## polar Pca2₁ phase of HfO2 with 6.25 cat.% Ba and compensating vacancies on 3.12% of O sites, (001) film, -2% biaxial strain, one Hf30Ba2O62 SQS
DFT (LDA) results
remark: not checked against measurements
mean static permittivity (at fixed strain): 20.4
static permittivity normal to the film (at fixed strain): 22.5
mean optical permittivity: 5.15
static permittivity along the long axis a (at fixed strain): 18.4
static permittivity along b (at fixed strain): 20.3
static permittivity along the polar axis c (at fixed strain): 22.5

## Sc- and W-codoped o-ZrO2 (Pca2₁), Sc at 6.25% and W at 3.12% of the cation sublattice, zero external stress, random alloy modelled by one Zr29Sc2WO64 SQS
DFT-HSE06 results
mean static permittivity (at fixed strain): 25.7
static permittivity along the long axis a (at fixed strain): 21.1
static permittivity along b (at fixed strain): 27.8
static permittivity along the polar axis c (at fixed strain): 28.2

## perovskite SrTiO3 with 4 Sr replaced by Ca and 4 Ti by Hf in a supercell of 8 formula units, single SQS cell clamped at its stress-free shape and volume, P1 space group, pseudocubic setting with a ≤ b ≤ c, one domain, T = 0 K
r2SCAN+rVV10 with PBEsol's Born charges and ε∞ results
remark: this method missed its lab check; the perovskite cell's tilts and polarity may come from its cation order; the cell is polar, so this may be a frozen ferroelectric's response; omits the quantum motion that keeps real SrTiO3 non-polar
mean static permittivity: 64.3
static permittivity along a: 91.7
static permittivity along b: 51.0
static permittivity along c: 50.2

## rutile TiO2 with 1 Ti replaced by Pb and 2 interstitial hydrogen in a supercell of 16 formula units, lowest-energy ordering found, stress-free lattice, symmetry P1, ideal rutile axes chosen so that a ≤ b, single domain, mechanically clamped response at 0 K
DFT (LDA) results
remark: the same calculation in r2SCAN+rVV10 missed its lab check; the rutile cell can't hold a distortion that may lower it; the gap is narrow, which makes responses unsure; undoped rutile TiO2 comes out much too soft
mean static permittivity: 117
static permittivity along a: 99.4
static permittivity along b: 99.7
static permittivity along c: 151